| crystal | space group | case | method | remark | result |
|---|---|---|---|---|---|
| tetragonal Li₂Sn₅ | P4/mbm, No. 127 | - | MS2 | doubtful: it includes the strain energy of another functional's geometry | energy of formation -0.3 eV/atom |
| IrCu3Al8 | C2 | - | PBEsol | - | energy of formation -0.3 eV/atom |
| InTe | - | two-dimensional crystal, in the InSe lattice | PBE | - | electron affinity 3.7 eV |
| Ruddlesden–Popper Li₂SrNb₂O₇ | I4/mmm, No. 139 | +1.5% strain along the [001] axis, no transverse cell relaxation | PBE | - | calculated smallest direct gap 2.041 eV |